{"formula": "4H-SiC (P63mc) with Ti on 2.78% of the C sites (1.3×10²¹ cm⁻³)", "case": "periodic array of neutral dopants, site beside 4 Si (quasi-cubic), at the undoped r2SCAN lattice, site symmetry m, no spin-orbit coupling", "xc": "HSE06 on r2SCAN geometries", "remark": "not checked against measurements", "calculated mean energy of the lowest impurity band in the gap (above the valence band edge) [eV]": 1.03, "calculated bottom of the lowest impurity band in the gap (above the valence band edge) [eV]": 0.98, "calculated top of the lowest impurity band in the gap (above the valence band edge) [eV]": 1.18, "filling of the lowest impurity band in the gap [%]": 100, "share on Ti of the lowest impurity band in the gap [%]": 44, "share on Ti's neighbors of the lowest impurity band in the gap [%]": 26}